formula  space group  system  theory  remark  result
the reaction MoH2Cp2* → MoH2(cyclo[CCHCHCHCH])(Cp)* + H* on Mo(321)  -  -  r²SCAN+rVV10//rev-vdW-DF2  this method puts whole depositions too far uphill  ΔEr (each adsorbed species calculated separately) -1.65 eV
O-loss channel forming ReOBr⁻ in DEA to gaseous ReO2Br  -  -  r²SCAN-D4//ωB97X-D3(BJ)  not checked against measurements  thermodynamic threshold energy at 0 K 5.05 eV
gas-phase reaction Hf(CH3)2Cp2 + cyclo[NHSiH2NHSiH2] → Hf(cyclo[NSiH2NHSiH2])(CH3)2Cp + CpH  -  second reactant: a molecular model of a silazane ring of two Si; surface modeled: silicon nitride  ωB97X-D3(BJ)  a structure keeps a stray imaginary mode  R_H–N (reacting bond in reactant 2) 1.00 Å; Mayer bond order (MBO) of the reactive H–N bond in the second reactant 0.96
the (22-43) twin boundary in WC-type MoP  -  -  r2SCAN  not checked against measurements  work of separation, W_sep 2.71 J m⁻²
H atom transfer from adsorbed AlH(CH3)2F to the Al-terminated Al3Ti(110) surface, leaving Al(CH3)2F*  -  -  RPBE//rev-vdW-DF2  this method puts whole depositions too far uphill  ΔEr (each adsorbed species calculated separately) 0.25 eV
Li2AuGa  No. 216  -  r²SCAN + spin-orbit coupling  not checked against measurements  AFS (sum of spin-up and spin-down) 33.4 Å⁻²; average Fermi velocity 11.0 ×10⁵ m/s; density of states at the Fermi level 0.285 states/(eV atom)
bare (111) face of copper  -  methanesulfonic acid adsorbed, 0.88 nm² supercell  rev-vdW-DF2//r²SCAN+rVV10  this method missed its lab check on desorption  ΔE_ads for the molecularly adsorbed state (negative = stable) -0.50 eV
amorphous InGaZnO_x (In/Ga/Zn molar ratio 10/1/1)  -  In atom (bonded to 5 O; 3.43 Å from the defect) at interstitial H (charge +1; as a hydroxyl; nearest metals In at 2.6 Å, In at 2.7 Å, In at 2.8 Å, Ga at 3.0 Å and In at 3.2 Å)  r2SCAN  such values missed their lab check, which had only other elements; a learned potential made the glass; the sign means little, as η is near 1  ¹¹⁵In quadrupole coupling C_Q (eQV_zz/h) -190 MHz; electric-field-gradient (EFG) asymmetry η 0.97
gaseous Ge(tBu)Cl3⁻  -  doublet, anion of: (tert-butyl)trichlorogermane  ωB97X-D3(BJ)  -  q_Hirshfeld(Ge) 0.25 e; Hirshfeld charge on the tert-butyl group -0.27 e; least positive Hirshfeld partial charge among the chlorine atoms -0.36 e; most positive Hirshfeld charge on a single Cl atom -0.26 e; Hirshfeld atomic spin population of germanium 0.45; Hirshfeld spin population on the tert-butyl ligand 0.09
gaseous Zr(GeH3)Cl3  -  name: trichloro(germyl)zirconium  ωB97M-V//ωB97X-D3(BJ)  not checked against measurements  ionisation energy (vertical) 9.56 eV; adiabatic ionization energy 8.84 eV; vertical electron affinity (VEA) 1.45 eV; AEA 1.93 eV; VDE (anion) 2.33 eV
reaction of water with Si(OH)3–CH2SiH3 (model compound for SiC or SiCO) that cleaves the Si–C linkage in aqueous solution  -  pure water, 3 explicit water molecules added, via the associative pathway  ωB97M-V/C-PCM//B3LYP-D4  this method missed its lab check; in ωB97M-V/SMD it lies below a neighboring minimum, so is no barrier from that side  ΔG‡(TS1) relative to separated reactants (Si–O formation + 2 H transfers, 25 °C) 117.2 kJ mol⁻¹
the aqueous equilibrium [CrO2(OH)2] + H2O2 ⇌ [CrO2(O2)(H2O)] + H2O  -  ligand, in any protonation state: peroxide  ωB97M-V/C-PCM//B3LYP-D4 with no outer waters  not checked against measurements, and ωB97M-V/SMD's mean absolute error on binding constants is 8.1 log units  log K at 25 °C 1.8
dissociative electron ionisation of an isolated TiF2(OH) molecule giving neutral TiF(OH), F⁺ and 2 outgoing electrons  -  -  ωB97M-V//ωB97X-D3(BJ)  not checked against measurements  thermodynamic threshold energy at 0 K 23.75 eV
the gas-phase reaction Ru(CO)4(SMe2) → Ru(CO)3(SMe2) + CO  -  -  ωB97M-V//PBE0-D3(BJ)  this method missed its lab check  BDE at 298 K 113.0 kJ mol⁻¹; Gibbs free energy change of the reaction at 298 K and 1 bar 68 kJ mol⁻¹; Gibbs free energy change of the reaction at 500 K and 1 bar 36 kJ mol⁻¹; Gibbs free energy change of the reaction at 700 K and 1 bar 4 kJ mol⁻¹
splitting of surface-bound BO into adsorbed boron and oxygen atoms on Al-terminated RuAl(100)  -  -  rev-vdW-DF2  this method missed its lab check  intrinsic activation energy of the surface step, from the adsorbed reactant 1.89 eV
gaseous GaEtCl2  -  name: dichloro(ethyl)gallium  binary-encounter-Bethe (BEB) theory on Hartree-Fock orbitals with an ωB97M-V threshold  not checked against measurements  peak value of the total electron ionisation cross-section Q_ion 14.1 Å²; position of the maximum in the electron ionisation cross-section 74 eV